Simulation summary

formula & space group & theory & remark & net magnetic moment [μB per atom] & experimental value \\
\hline
rhombohedral Co5 Ga1 Mn4 & R-3m & r2SCAN meta-GGA & the magnetic order is undecided & 0.00 & - \\
trigonal Al2 C2 Hf3 Ta1 & P3m1 & r2SCAN meta-GGA & - & 0.00 & - \\
Co2FeAl & Fm-3m & r2SCAN meta-GGA & - & 1.25 & saturation moment per atom = 1.32 μB (L2_1, 4 K) \\
rhombohedral K1 S2 Tb1 & R-3m & r2SCAN meta-GGA & 4f moments left out & 0.00 & - \\
rhombohedral Li3 S8 Sc5 & R-3m & r2SCAN meta-GGA & - & 0.00 & - \\
orthorhombic Hf1 Mg1 Sc2 & Pmm2 & r2SCAN meta-GGA & the magnetic order is undecided & 0.00 & - \\
orthorhombic Ge1 S4 Sc2 & Pnma & HSE06 hybrid DFT & - & 0.00 & - \\
triclinic Fe1 Li4 O12 Sb1 Te2 & P1 & r2SCAN meta-GGA & - & 0.00 & - \\